Q: What does r2SCAN give for a Zn atom (bonded to 4 O; 3.62 Å from the defect) at interstitial H (charge -1; as a hydroxyl; nearest metals Ga at 2.3 Å, In at 2.8 Å, In at 2.9 Å, In at 3.2 Å and In at 3.3 Å) in amorphous InGaZnO4 (remark: not checked against measurements; a learned potential made the glass; it may ionize in a larger cell; metals trap two of the electrons, and in HSE06 such forms are almost never as stable as charge +1; without the cell's charged background, about 0.2 eV higher per unit of positive charge; with the core hole its sign may differ)?
A: The initial-state Zn 1s binding-energy shift (relative to its element's mean in the defect-free film) is -0.18 eV and the initial-state Zn 1s binding-energy shift (relative to the same atom without the defect) is -0.14 eV.